{"formula": "triclinic Bi6FeNb3O18 (bismuth iron niobium oxide)", "sg": "P1, no. 1", "case": "neutral O vacancy", "xc": "DFT-r2SCAN", "change in net magnetic moment per vacancy [μB]": 0.64}
{"formula": "orthorhombic Zn2TaN3 (zinc tantalum nitride)", "sg": "Cmc21, no. 36", "case": "neutral Zn vacancy, Zn-rich regime", "xc": "DFT-r2SCAN", "ΔE_f [eV]": 5.0}
{"formula": "cubic BiRhSe (bismuth rhodium selenide)", "sg": "P213, no. 198", "xc": "DFT-HSE06", "theoretical lowest direct bandgap [eV]": 1.02, "theoretical electronic band gap E_g with SOC included [eV]": 0.55}
{"formula": "tetragonal AgCu2SbTe4", "sg": "I-42m, no. 121", "case": "(111) surface plane", "xc": "DFT-r2SCAN", "γ_surf [J m-2]": 0.3}
{"formula": "triclinic La27Pt17Sn intermetallic", "sg": "P1, no. 1", "xc": "DFT-r2SCAN", "density ρ [g/cm³]": 9.36, "energy relative to competing phases [meV atom⁻¹]": 28, "cohesive energy (E_coh) [eV/atom]": 5.60, "density of states at the Fermi level [per eV per atom]": 0.95}
{"formula": "monoclinic Li3YPt2 intermetallic", "sg": "C2/m, no. 12", "xc": "DFT-r2SCAN", "enthalpy of formation [eV/atom]": -0.7}
{"formula": "cubic ZnGeF6", "sg": "Fm-3m, no. 225", "xc": "DFT-r2SCAN", "modulus of rigidity [GPa]": 39, "modulus of elasticity in tension [GPa]": 104}
{"formula": "Y3GeSe2", "sg": "Immm", "case": "(103) surface", "xc": "r²SCAN+rVV10", "work function φ [eV]": 3.0}
{"formula": "rhombohedral Sr2SeS", "sg": "R-3m, no. 166", "xc": "DFT-r2SCAN", "hydrogenic donor binding energy [meV]": 77.1, "hydrogenic donor radius [angstrom]": 9.0, "effective static dielectric constant seen by a point charge": 10.5}
{"formula": "tetragonal Be15SnSi16As32", "sg": "I-4, no. 82", "xc": "r²SCANh", "magnetic moment per atom [μ_B/atom]": 0.0}
{"formula": "rhombohedral Y2AsS", "sg": "R-3m, no. 166", "xc": "DFT-r2SCAN", "ρλ product [10⁻¹⁶ Ω m²]": 17.3, "ρλ along the best axis [10⁻¹⁶ Ω m²]": 15.7, "ρ × λ (worst-case axis) [10⁻¹⁶ Ω m²]": 18.3, "charge-current spin polarization P_j (majority spin positive) [%]": 0.00}
{"formula": "orthorhombic CdAlSbTe", "sg": "Pca21, no. 29", "case": "(010) surface plane", "xc": "r²SCAN+rVV10", "γ_surf [J m-2]": 0.3}
{"formula": "trigonal LiRhBi2 intermetallic", "sg": "P-3m1, no. 164", "xc": "DFT-r2SCAN", "density ρ [g/cm³]": 9.67, "energy relative to competing phases [meV atom⁻¹]": 42, "cohesive energy (E_coh) [eV/atom]": 3.21, "density of states at the Fermi level [per eV per atom]": 0.51}
{"formula": "Heusler Rh2MnGe", "xc": "DFT-r2SCAN", "r.m.s. velocity on the Fermi surface [10⁵ m/s]": 6.51, "ω_p (E ∥ a) [eV]": 4.68, "unscreened plasma frequency along b [eV]": 4.68, "intraband plasma frequency for c-axis polarisation [eV]": 4.68}
{"formula": "HfTiCN", "sg": "R3m", "case": "(10-14) surface", "xc": "the study of adsorption in BEEF-vdW (on RPBE's structures)", "BEEF-vdW ensemble spread of the H* binding energy [eV]": 0.11, "BEEF-vdW ensemble spread in ΔE_ads(OH) [eV]": 0.34, "BEEF-vdW error estimate for the adsorption energy of H relative to that of OH [eV]": 0.40}
{"formula": "monoclinic HfZr4N (hafnium zirconium nitride)", "sg": "C2/c, no. 15", "case": "(20-1) surface plane", "xc": "DFT-r2SCAN", "γ_surf [J m-2]": 2.0}
{"formula": "Mg3Hg12WS16", "sg": "I-43m", "xc": "r²SCAN+rVV10", "density ρ [g/cm³]": 6.60, "energy relative to competing phases [meV atom⁻¹]": 169, "cohesive energy (E_coh) [eV/atom]": 2.65, "density of states at the Fermi level [per eV per atom]": 0.19}
{"formula": "Sc4GeTe3", "sg": "Pm-3m", "xc": "r²SCAN+rVV10", "mean surface energy of the equilibrium morphology [J m-2]": 0.584, "area fraction of the dominant facet family in the Wulff shape [%]": 100, "flatness of the equilibrium crystal shape": 1, "elongation of the Wulff polyhedron": 1, "sphericity of the Wulff shape": 0.81, "formation energy of a 5 nm nanoparticle [eV/atom]": -1.084}
{"formula": "triclinic CaAs2P", "sg": "P-1, no. 2", "xc": "r²SCAN+rVV10", "mean atomic volume [Å^3/atom]": 22}
{"formula": "tetragonal YbAu4 intermetallic", "sg": "I4/m, no. 87", "xc": "r²SCAN+rVV10", "magnetic moment per atom [μ_B/atom]": 0.0}
{"formula": "rhombohedral Sr2PdGa intermetallic", "sg": "R3m, no. 160", "xc": "r²SCAN+rVV10", "density ρ [g/cm³]": 4.38, "energy relative to competing phases [meV atom⁻¹]": 24, "cohesive energy (E_coh) [eV/atom]": 3.39, "density of states at the Fermi level [per eV per atom]": 0.88}
{"formula": "orthorhombic Y12Cu5In intermetallic", "sg": "Immm, no. 71", "xc": "DFT-PBEsol", "mean atomic volume [Å^3/atom]": 25}
{"formula": "Ag2AlBO4", "sg": "I-4", "case": "(123) surface", "xc": "DFT-r2SCAN", "γ_surf [J m-2]": 0.8}
{"formula": "monoclinic Li6Er(BO3)3", "sg": "P21/c, no. 14", "xc": "DFT-r2SCAN", "density ρ [g/cm³]": 3.47, "energy relative to competing phases [meV atom⁻¹]": 2}
{"formula": "CsTl2BS3", "sg": "P21/m", "xc": "r²SCAN+rVV10", "mean atomic volume [Å^3/atom]": 28}
{"formula": "SrV3O7", "sg": "Pmmn", "case": "(001) surface", "xc": "r²SCAN+U", "γ_surf [J m-2]": 0.7}
{"formula": "orthorhombic SrZrSe3 (strontium zirconium selenide)", "sg": "Pnma, no. 62", "xc": "r²SCAN+rVV10", "density ρ [g/cm³]": 5.36, "energy relative to competing phases [meV atom⁻¹]": 0, "cohesive energy (E_coh) [eV/atom]": 5.10}
{"formula": "Sc3CrO6", "sg": "R-3", "xc": "DFT-r2SCAN", "remark": "the magnetic order is undecided", "magnetic moment per atom [μ_B/atom]": 0.0}
{"formula": "AuAsSe", "sg": "Pnma", "xc": "r²SCAN+rVV10", "compression modulus [GPa]": 60}
{"formula": "orthorhombic NaSmGeO4", "sg": "Pnma, no. 62", "xc": "DFT-r2SCAN", "remark": "4f levels left out", "theoretical lowest direct bandgap [eV]": 4.42}
{"formula": "CdZnSi2As4", "sg": "I-4", "case": "carriers: holes", "xc": "PBEsol, with the gap widened to HSE06's", "optical dielectric constant ε_∞ with the gap opened to match HSE06": 10.8, "static relative permittivity ε_r with the bandgap opened to match HSE06": 12.8}
{"formula": "Rb2Zn3O4", "sg": "C2/c", "xc": "HISS", "HISS-predicted energy gap [eV]": 3.98, "offset of the lowest direct gap above the band gap calculated with HISS [eV]": 0.00}